Computed values

Within r2SCAN, tetragonal Mn2CoPdNi2 [P4/mmm] (pressurized to 4 GPa) is found to have a computed band gap of 0.00 eV.
Within r2SCAN, orthorhombic Nb3VCr2Co2 [Cmcm] is found to have a volume of 13.7 Å³ per atom.